Calculated properties

| crystal | space group | functional | result |
|---|---|---|---|
| Ni<sub>4</sub>Be<sub>3</sub>Si | R-3m | r2SCAN | theoretical VBM–CBM gap 0.00 eV |
| Ba<sub>2</sub>ScBi<sub>2</sub> | Ibam | HSE06 | theoretical VBM–CBM gap 0.00 eV |
| CaIr4B4 | P42/nmc | r2SCAN | ε<sub>1</sub> at 633 nm 4.8; ε<sub>2</sub> at 633 nm 24 |
| ZnNi2Se3 | P-3m1 | r2SCAN | theoretical VBM–CBM gap 0.00 eV |
| Sc<sub>2</sub>VTe<sub>4</sub> | Cm | r²SCAN with spin–orbit coupling | magneto-crystalline anisotropy energy density K<sub>MCA</sub> 0.11 MJ/m³; E<sub>MCA</sub> 0.13 meV per magnetic atom |
| thortveitite-type chromium(II) diphosphate | - | HSE06 | theoretical VBM–CBM gap 4.12 eV |
| Ba8RhIr2 | C2/m | r²SCAN+rVV10 | ω<sub>p</sub> 1.95 eV; root mean square (RMS) electron velocity on the Fermi surface 3.11 ×10⁵ m/s; resistivity–mean free path product (ρλ) 42.6 ×10⁻¹⁶ Ω m²; lowest plasma frequency ω<sub>p</sub> 1.78 eV; largest principal plasma frequency 2.18 eV; resistivity–mean free path product along the best axis 34.9 ×10⁻¹⁶ Ω m² |
| Y3PdPt2Sn3 | P-62m | r2SCAN | shear modulus μ 55.4 GPa; Young's modulus 143 GPa; Poisson's coefficient ν 0.29; mass density 9.54 g/cm³; hydrostatic bulk modulus 112 GPa; universal anisotropy 0.21 |